First-principles data

1. Ti4CrGe3 in I4/mcm, (101) surface, 8.8 Å film: HSE06 (remark: doubtful: it includes the strain energy of another functional's geometry) surface energy γ 2.06 J/m2
2. TaRh2 in Cmcm, (001) surface, 3.9 Å film: HISS (remark: doubtful: it includes the strain energy of another functional's geometry) surface energy γ 2.77 J/m2
3. InGaNAs in Cm, (010) surface, 5.5 Å film: r2SCAN surface energy γ 0.48 J/m2
4. Sr2In3Bi2 in C2/m, (100) surface, 5.6 Å film: r2SCAN surface energy γ 0.39 J/m2